Simulation summary

C₃₂H₁₆I₂N₈Sn in P1̄; r2SCAN+rVV10; calculated direct gap E_g,dir with spin-orbit coupling included: 1.17 eV